At the PBEsol+SOC level, HoIr3Cu2 in P6/mmm (keeping the HoCo3Cu2 lattice) shows a net moment of 0.61 μB per atom. At the LDA level, Co9InSn2 in P-3m1 shows a net moment of 0.91 μB per atom. According to r2SCAN, Ni7Si in Fm-3m (+1.2% strain applied along the [111] axis) has a net moment of 0.45 μB per atom. At the v2-sregTM level, MnMo7 in P4/mmm (biaxial ε∥ = +0.8%, (100) plane) shows a net moment of 0.23 μB per atom. According to PBEsol, Ba2WCuO6 in I4/mmm has a net moment of 0.09 μB per atom. At the PBEsol level, HfCrNb2C4 in C2/m shows a net moment of 0.22 μB per atom. According to HSE06, KFeF6 in R-3 has a net moment of 0.38 μB per atom. According to LDA, Mg3MnO4 in Cmmm has a net moment of 0.00 μB per atom. According to r2SCAN, A15 vanadium-gallium in Pm-3n (remark: doubtful) has a net moment of 0.39 μB per atom. According to LDA, Cd3MnTe4 in R3m (FM) has a net moment of 0.62 μB per atom. According to mBEEF, SnMnS3 in P2_1/m has a net moment of 0.61 μB per atom. At the r2SCAN level, TiCrAl6 in P4/mmm shows a net moment of 0.30 μB per atom. Measurements on Ni3Al (Pm-3m) find a saturation moment per atom of 0.0575 μB (L12). At the AM05 level, gamma′-trinickel aluminide (remark: doubtful: the smearing may have much effect on the result) shows a net moment of 0.06 μB per atom. At the MGGAC level, CaCoNiGe2 in I-4m2 (biaxial ε∥ = -1%, (001) plane) shows a net moment of 0.20 μB per atom. According to r2SCAN, CrPd3 in I4/mmm (-0.8% biaxial strain in the (001) plane) has a net moment of 0.85 μB per atom. At the GAM level, Eu2H3Cl in P-3m1 (+0.8% biaxial strain in the (0001) plane) shows a net moment of 2.33 μB per atom.